Simulation summary

crystal, space group, case, functional, energy relative to the unstrained structure [meV/atom], avg. in-plane stress (+ = tension) [GPa]
MoGeSi, I4mm, +0.75% biaxial strain in the (001) plane, PET-OMat-S (machine-learned potential), 1.998, 2.938